First-principles data

We ran ωB97M-V//ωB97X-D3(BJ) on Cl atom loss from gas-phase SiCl2(OH)⁻ to give SiCl(OH)⁻ (remark: not checked against measurements) and found that its dissociation energy at 0 K is 4.93 eV.